Simulation summary

## hexagonal ordered W0.5Mo0.5S2 in P-6m2, hexagonal, temperature: 300
Boltzmann equation in r2SCAN+rVV10 results
mean lattice thermal conductivity in r2SCAN with dispersion forces at 300 K: 97.0 W/(m K)
lattice thermal conductivity in its worst direction at 300 K by the Boltzmann equation in r2SCAN: 1.79 W/(m K)
ratio of the best direction's lattice thermal conductivity to the worst's at 300 K by the Boltzmann equation in r2SCAN: 80.76
mean width of the phonons, as a share of their frequency, at 300 K by the Boltzmann equation in r2SCAN: 0.17 %
share of the lattice thermal conductivity that is tunnelling between modes at 300 K by the Boltzmann equation in r2SCAN: 0.03 %

## Ba2CePtO6 in Fm-3m
r2SCAN results
strongest infrared line: 546 cm⁻¹
strength of the strongest infrared line: 8239 km/mol per formula unit
strength per volume of all the infrared lines: 73.83 km/mol per Å³
share of the strongest infrared line in the strength of all: 74 %
highest vibration at Γ, without the longitudinal shift: 722 cm⁻¹